Calculated properties

rhombohedral Mg1 O8 S2 Sr1 (space group #148), F replacing O (3-fold site), 1 in 24 by DSH (remark: doubtful) -> calculated largest energy gap near the Fermi level 5.651 eV
trigonal Ge2 Ir3 Sc3 Si1 (space group #157), Pd replacing Ir, 1 in 9 by r²SCAN -> length of lattice vector a 6.640 Å, length of lattice vector c 3.804 Å, mean dopant-site bond length (CN = 12) 2.841 Å, relative change in volume per atom 0.471 %
Mg14GaSn (space group P4/mmm), neutral O interstitial, 32-atom cell, from the pure elements by BLYP (remark: doubtful: it includes the strain energy of another functional's geometry) -> defect formation enthalpy ΔHf -4.35 eV
tetragonal Cs1 Li1 Mg1 S2 (space group #119), (100) surface, 8.3 Å film by r²SCAN -> IP 5.28 eV
tetragonal Pd1 Zn8 (space group #139) by SevenNet-0 (machine-learned potential) (remark: without LO-TO splitting) -> top zone-centre optical mode 151 1/cm
rhombohedral Mg1 Ni9 Y2 (space group #160) by r²SCAN -> length of lattice vector a 4.873 Å, length of lattice vector c 23.78 Å, crystal density 7.439 g cm⁻³, ⟨dNN⟩ 2.511 Å, average distance from Y to its 15 nearest neighbors 2.947 Å
α-CuAlBr4, (101) surface, 5.0 Å film by PBEsol+D3(BJ) -> electron affinity (EA) 2.78 eV
trigonal Hf1 S6 Ti1 Zr1 (space group #156), P replacing S (site 1 of 6), 1 in 24 by rVV10 -> calculated HOMO-LUMO energy gap ΔEHL 0.000 eV